r2SCAN gives B substituting for C in Nb4C2PS [P-6m2] (under +2.4% of biaxial strain in the (0001) plane, 1 in 8) a substitution energy of -0.3 eV.

r²SCAN+rVV10 gives the (100) surface of BaTe3 [P-421m] (15.8 Å film) a computed band gap of 1.1 eV.